First-principles data

Within r²SCAN+rVV10, a free-standing (100) film of 6 cation layers cut from polar orthorhombic (Pca21) ZrO2 (polar axis c, 1×2 cell, bare, doped with 1 Nb for Zr and 1 N for O per 51 Å² cell, dopants in the second cation layer) (remark: not checked against measurements) is found to have a solution energy (taking up monoclinic NbON and giving off monoclinic ZrO2) of 0.366 eV per Nb and a change on doping in the vacuum-level step (face near the dopants minus far face) of -0.15 eV. Within r²SCAN on r²SCAN+rVV10 geometries, a slab model of the monoclinic HfO2 (001) surface (P21/c, free-standing, 6 cation layers) (p(2×1), clean surfaces, 1 substitutional Nb at Hf sites with 1 N at O sites per 53 Å² cell, dopants in the middle of the film) (remark: not checked against measurements) is found to have a solution energy (taking up monoclinic NbON and giving off monoclinic HfO2) of 0.550 eV per Nb and a magnitude of the change on doping in the vacuum-level step of 0.14 eV.